Q: What does r²SCAN give for a Ga atom (bonded to 3 O and 1 H; to 4 O without the defect; 1.78 Å from the defect) at an O vacancy holding one H (charge +1; as H on metal; the missing O was bonded to 2 Ga and 2 Zn; nearest metals Ga at 1.8 Å, Ga at 1.9 Å, Zn at 2.6 Å, Zn at 3.3 Å and Zn at 3.6 Å) in amorphous InGaZnO4 of low density (5.24 g/cm³) (remark: not checked against measurements; a learned potential made the glass; without the cell's charged background, about 0.2 eV higher per unit of positive charge; with the core hole its sign may differ)?
A: The initial-state Ga 1s core-level binding energy shift relative to the Ga average in the defect-free film is 0.72 eV and the initial-state ΔBE(Ga 1s) vs. the same atom without the defect is 0.58 eV.